DFT results

potassium cadmium tin sulfide (K2CdSnS4) (space group I-4) was studied in DFT-r2SCAN, where its magnetic moment equals 0.00 μB/atom.
CaRh2O4 (space group P2/m) was studied in DFT-r2SCAN, where its magnetic moment equals 0.00 μB/atom.
the Ti-Nb-Cu compound TiNb10Cu (space group P4/nmm) was studied in DFT-r2SCAN, where its magnetic moment equals 0.00 μB/atom.
Na11Li(PO4)4 (space group P-421c) was studied in DFT-r2SCAN, where its magnetic moment equals 0.00 μB/atom.